First-principles data

crystal	symmetry	system	functional	remark	result
Cd7Te8Zn	No. 216	N substituting for Te, site 16e at 0.87 0.87 0.87	r2SCAN+rVV10 with HSE06 band edges	-	ε(-/0) − Ev 0.08 eV; Ec − ε(-/0) 1.53 eV
Bi2O21S6	No. 2	vacant O site, site 2i at 0.27 0.72 0.44	r2SCAN+rVV10 with HSE06 band edges	further charges may be stable	ε(0/2+) − Ev 1.82 eV; Ec − ε(0/2+) 4.20 eV
CsGaSe3	P21/c	Br on Se's site, site 4e at 0.5 0.67 0.69	DD-RSH-CAM	-	ε(-/+) − Ev 1.72 eV; Ec − ε(-/+) 1.83 eV
chalcopyrite N2SnZn	-	Gd substituting for Zn	HSE06	4f levels left out	ε(0/+) − Ev 1.17 eV; Ec − ε(0/+) 0.00 eV
Ca3In2Si3O12	Ia-3d	In on Ca's site	DD-RSH-CAM	further charges may be stable	ε(-/+) − Ev 5.62 eV; Ec − ε(-/+) 1.91 eV
B2K2O6Zr	No. 166	vacant B site	r2SCAN with HSE06 band edges	-	ε(+/2+) − Ev 0.56 eV; Ec − ε(+/2+) 4.73 eV; ε(-/+) − Ev 1.91 eV; Ec − ε(-/+) 3.39 eV; ε(3-/2-) − Ev 2.63 eV; Ec − ε(3-/2-) 2.67 eV
HfO4Zr	No. 7	pair made of Sc substituting for Hf and Si substituting for Hf, an ordered alloy	PBE0	some electrons of Sc_Hf–Si_Hf(-2) may be the host's own; some electrons of Sc_Hf–Si_Hf(-3) may be the host's own	ε(3-/2-) − Ev 5.56 eV
GaInO4Zn	No. 10	pair made of a vacant Zn site and a H interstitial defect, an ordered alloy	HSE06	the host may rearrange around v_Zn–H_i(+2); a lower state of v_Zn–H_i(+2) may be missing; the host may rearrange around v_Zn–H_i(+1)	ε(+/2+) − Ev 0.28 eV; Ec − ε(+/2+) 2.70 eV